DFT results

Q: What does HSE06 on r²SCAN geometries give for an O atom (neighbours Zn at 1.99 Å (which has 4 O), Zn at 2.06 Å (4 O), In at 2.10 Å (5 O), In at 2.12 Å (4 O); 2.98 Å from the defect) at an O vacancy holding one H (charge 0; as H on metal; the missing O was bonded to 1 In and 3 Zn; nearest metals Zn at 1.7 Å, In at 1.9 Å, Zn at 2.1 Å, Zn at 2.6 Å and Zn at 3.5 Å) in non-crystalline In–Ga–Zn oxide with [In]:[Ga]:[Zn] = 1:1:2 (remark: a learned potential made the glass; it may ionize in a larger cell; this form is never the stable one in HSE06)?
A: The s-orbital spin population in the atom's PAW sphere is 0.006 electrons and the atomic p spin population (PAW sphere) is 0.043 electrons.